Computed values

orthorhombic perovskite BTO, Ru substituting for Ti, 1 in 6; r²SCAN; calculated largest gap near E_F: 0.498 eV; calculated energy gap between occupied and unoccupied states: 0.387 eV [measured: undoped BaTiO3 (phase not stated): band gap = 3.41 eV (polycrystal, thermal gap extrapolated to 0 K from high-temperature redox enthalpies, high-temperature equilibrium conductivity)]